Ir₂Ni [Pnma], (001) facet, 11.8 Å thick film; PET-OMat-S (machine-learned potential); surface energy σ: 2.30 J/m²
SrCuSF [P4/nmm], (100) facet, 5.8 Å thick film; SG4 (remark: doubtful: it includes the strain energy of another functional's geometry); surface energy σ: 0.66 J/m²
Zr2TiVTe8 [C2/m]; v2-sregTM; density of states within about 0.4 eV of the Fermi energy: 0.450 states/eV per atom; spin polarisation in the vicinity of the Fermi level: 35.17 %; maximum local spin moment: 1.533 Bohr magnetons
CsTaAsPO₈ [Cm]; r²SCAN+rVV10; volume: 16.6 Å³ per atom
CaF2 [Pnma]; DD-RSH-CAM; calculated band gap: 13.41 eV; vs lab value: CaF2 (Fm-3m): band gap 12.0 eV (298 K)
CsVS₂O₈ [P-3]; r2SCAN; maximum local spin moment: 1.856 Bohr magnetons
Ca₂RhZn₃ [R-3m], neutral calcium vacancy, periodic cell with 24 atoms; MS-B86bl; density of states within about 0.4 eV of the Fermi energy: 0.508 states/eV per atom
ZrV2SnSe8 [C2], sheet, 1 layer; HSE06+D3(BJ); total magnetic moment per atom: 0.17 μB/atom
wurtzite-derived Mg₂SbN₃, (100) facet, 15.4 Å thick film; vdW-DF3-opt2 (remark: doubtful: it includes the strain energy of another functional's geometry); surface energy σ: 1.46 J/m²
NbNiGe [Pnma], (010) facet, 7.5 Å thick film; PBEsol; surface energy σ: 2.56 J/m²
Sr₂ZnGa₄Al₃ [P-4m2]; optPBE-vdW; density of states within about 0.4 eV of the Fermi energy: 0.264 states/eV per atom
Sc₄PtIn₃ [P4/mmm]; HSE06 (remark: doubtful: it includes the strain energy of another functional's geometry); formation energy: -0.73 eV/atom
IrCoGe₂ [P4/mmm]; vdW-DF2; total magnetic moment per atom: 0.11 μB/atom
ZnCrAlS₄ [Imma], neutral antisite chromium on the aluminum sublattice, periodic cell with 28 atoms; vdW-DF-cx; net spin magnetic moment per cell: 15 Bohr magnetons; maximum local spin moment: 3.018 Bohr magnetons
MgAg₂GeO₄ [I-4], gallium replacing magnesium, 1 out of 4; PBEsol; ΔE_sub: 1.69 eV
W₂CrS₄Se₂ [P3m1], neutral sulfur vacancy (site 3 of 4), 36-atom supercell, elemental reference states; PET-OMat-S (machine-learned potential) (remark: doubtful: it includes the strain energy of another functional's geometry); E_form: 3.22 eV
Rb₂CdF₂Cl₂, (100) film, with a thickness of about 9 Å, orientation given in the ordered crystal's own axes; vdW-DF-cx; ionisation energy: 6.05 eV
SrMg₂Rh [Cmcm], (001) facet, 16.0 Å thick film; HSE06; work function φ: 3.24 eV
CrTiZrN3 [I4mm], (110) surface, 8.7 Å film; PET-OMat-S (machine-learned potential); surface energy σ: 0.86 J/m²
Pt₃Pd₅ [R-3m], neutral platinum vacancy, periodic cell with 32 atoms; HLE17; density of states within about 0.4 eV of the Fermi energy: 1.625 states/eV per atom
CoNi₄Al₅ [C2/m], (100) facet, 11.7 Å thick film; HSE06; density of states within about 0.2 eV of the Fermi energy: 0.360 states/eV per atom
La₂C₂N₄ClF [Pm]; r2SCAN; volume: 15.3 Å³ per atom
ordered Mo₀.₂₅W₀.₇₅Te₂ [Pm]; PET-MAD-S 1.6 (machine-learned potential) (remark: doubtful: it includes the strain energy of another functional's geometry); formation energy referenced to the P21/m phases of MoTe₂ and WTe₂: 1.666 meV/atom
MgZrPd₂ [P4/mmm], (110) facet, 4.5 Å thick film; mBEEF; calculated band gap: 0.00 eV